When an isolated Nb atom adsorbed at the B-type ledge of Rh(111) (triangular microfacet geometry) is calculated with r2SCAN+rVV10 (remark: the adatom is metastable, as it's lower once it enters or rearranges the surface; the slab's magnetism may be an artefact), the energy at the lower step edge relative to the terrace is -0.864 eV.